According to PET-OMat-S (machine-learned potential), the (010) surface of Ge2STe (Cm, no. 8) (4.0 Å film) has a surface energy of 0.18 J/m2.
At the SevenNet-0 (machine-learned potential) level, the (010) surface of PtGe2 (Pnnm) (6.2 Å film) shows a surface energy of 0.79 J/m2.
At the PBE level, the (10-10) surface of Pt2Al3 (P-3m1, no. 164) (14.6 Å film) (remark: doubtful: it includes the strain energy of another functional's geometry) shows a surface energy of 1.82 J/m2.
At the PBEsol level, the (110) surface of cubic BAs (F-43m, no. 216) (16.9 Å film) shows a surface energy of 1.70 J/m2.
According to PBEsol, the (10-10) surface of MgZn5O6 (P31m) (14.6 Å film) has a surface energy of 1.06 J/m2.
At the PET-OMat-S (machine-learned potential) level, the (110) surface of Co2Cu (I4/mmm) (3.6 Å film) shows a surface energy of 2.17 J/m2.
According to r2SCAN, the (001) surface of WIrO4 (P21/c) (10.4 Å film) has a surface energy of 1.01 J/m2.
According to r2SCAN, the (101) surface of rutile GeO2 (P42/mnm, no. 136) (4.8 Å film) has a surface energy of 1.23 J/m2.
At the r2SCAN level, the (10-10) surface of Pd2Si (P-62m, no. 189) (11.2 Å film) (remark: doubtful: it includes the strain energy of another functional's geometry) shows a surface energy of 1.55 J/m2.
At the PBEsol level, the (10-10) surface of HfZr (R-3m, no. 166) (3.6 Å film) shows a surface energy of 1.76 J/m2.
At the PBE level, the (11-20) surface of Hf2Ti2CN3 (R-3m, no. 166) (7.8 Å film) shows a surface energy of 2.81 J/m2.
According to PBE, the (11-20) surface of Ga2AlP3 (P3m1, no. 156) (3.8 Å film) (remark: doubtful: it includes the strain energy of another functional's geometry) has a surface energy of 0.65 J/m2.
According to MACE-MPA-0 (machine-learned potential), the (10-11) surface of PdCo2Si6 (P-3m1, no. 164) (12.4 Å film) has a surface energy of 1.21 J/m2.
According to SevenNet-l3i5 (machine-learned potential), the (11-20) surface of Ga3PAsSb (P3m1, no. 156) (6.1 Å film) has a surface energy of 0.52 J/m2.
At the PBEsol level, the (111) surface of Ni (6.0 Å film) shows a surface energy of 2.30 J/m2. As measured, Ni (Fm-3m) has a mean surface energy of 1.73 J/m².
At the r2SCAN level, the (001) surface of HfTiO4 (P2/c, no. 13) (10.1 Å film) (remark: doubtful: it includes the strain energy of another functional's geometry) shows a surface energy of 1.29 J/m2.